DFT results

platinum cobalt germanide PtCoGe (P3m1), (11-20) surface plane, 6.1 Å thick layer | HSE12s (remark: doubtful: it includes the strain energy of another functional's geometry) | surface energy 0.58 J/m²